formula	space group	functional	shear modulus [GPa]	Young's modulus [GPa]	Poisson ratio	density [g/cm³]	hydrostatic bulk modulus [GPa]	universal anisotropy index
MgIrCu	Imma	r2SCAN	63.3	167	0.32	10.3	153	0.47
SrCa(O2)2	C2	r2SCAN	39.3	102	0.30	3.83	83.8	0.35